Calculated properties

With AK13, we obtain for In2GaN3 [R3, No. 146] a calculated widest band gap in the vicinity of the Fermi level of 0.865 eV and a calculated HOMO-LUMO gap of 0.865 eV.
Calculations on a (11-20) slab of NaAgCdSe2 [P3m1, No. 156] (6.5 Å slab) with vdW-DF-cx yield an electron affinity (EA) of 3.60 eV.